Simulation summary

With r2SCAN, we obtain for RbNd2CuS4 in Cmcm, no. 63 (300 K) a phononic part of the thermal conductivity of 2.3 W/(m K), a lattice contribution to thermal conductivity in the isotopically pure limit of 2.3 W/(m K), a κ_ph with boundary scattering for 100 nm grains of 1.6 W/(m K), a thermal diffusivity α (lattice only) of 1.5 mm²/s, a constant-volume heat capacity of 1.54 MJ/(m³ K) and a mode-heat-capacity-weighted average anharmonic linewidth as a percentage of frequency of 2.6.